tetragonal CoCuSn (space group I4mm, tetragonal), under 8 GPa by r2SCAN → a-axis length 3.199 Å, c-axis length 7.954 Å, ρ_calc 9.839 g/cm³, average nearest-neighbor distance 2.576 Å, ⟨d⟩ from the Sn site to its 14 NNs 2.798 Å
LiAgNaTaTe4 (space group P222) by PET-OMAD-S (machine-learned potential) → ΔEf -0.42 eV/atom